Computed values

rev-vdW-DF2 run on NH2/NH-terminated β-Si3N4(0001) (6.0 NH2 nm⁻², 6.0 NH nm⁻²), band of the twist of CH2 bonded to C and Si (mixed with the rock of CH3 bonded to C; the higher in wavenumber of 2 such; one mode per cell) at the reacting site after the step N-H* + Si(nPr)Cl3 → N-Si(nPr)Cl2* + HCl, slab model with a cell area of 1.5 nm² (remark: such values missed their lab check in r2SCAN+rVV10; the product may have lower forms) finished: harmonic frequency = 1193 cm-1
rev-vdW-DF2 run on amorphous SiO2 slab bearing 4.1 OH per square nanometer of surface, band of the bend of OH bonded to Si (mixed with the Si-O stretch of OH bonded to Si; motion of the slab's own bonds; the lower in wavenumber of 2 such; one mode per cell) at the reacting site before the step O-H* + SiMe3Cl → O-SiMe2Cl* + CH4, slab model with a cell area of 1.5 nm² (remark: such values missed their lab check in r2SCAN+rVV10; one small patch, and a learned potential made the glass; less sure, as it couples to atoms that were held) finished: harmonic frequency = 817 cm-1
HSE06 at r2SCAN's lattice run on monoclinic HfO2 [P21/c], In on Hf's site next to S on O's site, charge +3, at a 4-fold site of O, C1 symmetry, local vibrational mode: the highest of 2, mainly a stretch of O-S (remark: its lab check passed, but had no case like this; may lie within the host's longitudinal optical band) finished: harmonic vibrational frequency = 903 cm-1
GGA-PBEsol run on H–Si(100)(2×1) with one Si–H bond per dimer atom, band of the rock of CH3 bonded to N (the 3rd highest in wavenumber of 3 such; 4 modes per cell) at the reacting site after the step Si-H* + HfCp(NMe2)3 → Si-Hf(C5H5)(NMe2)2* + HNMe2, slab model with a cell area of 1.2 nm² (remark: the product may have lower forms) finished: intensity-weighted ⟨ν̃_harm⟩ = 1033 cm-1